First-principles data

Q: What does GGA-PBE give for the BiSb$_3$Se$_2$Te$_4$ (010) surface in Cm (film 4.2 angstroms in thickness)?
A: The average distance from each atom to its closest neighbor is 2.706 angstrom, the slab thickness between the outermost nuclei is 5.023 angstrom and the minimum nearest-neighbour distance is 2.578 angstrom.

Task: estimate the MS2 result for the (11-20) surface of wurtzite GaP in P63mc (9.7 Å film).
Answer: ionization energy 5.7 eV
Measurements on GaP (F-43m) find an ionisation energy of 5.86 eV.